DFT results

| formula | space group | functional | crystallographic density Dx [g/cm³] | ⟨dNN⟩ [angstrom] | a-axis length [angstrom] | unit cell dimension c [angstrom] | mean distance d_avg of the 12 nearest atoms from the Si site [angstrom] |
|---|---|---|---|---|---|---|---|
| Mg3Ir2RhSi3 | P-62m | r2SCAN | 8.094 | 2.562 | 7.021 | 3.098 | 2.780 |